Q: What does PBE give for a substitutional Sn impurity at the In site in B1 Ga2 In1 P4 (P3m1) (1 in 4)?
A: The substitution energy E$_{sub}$ is 0.51 eV.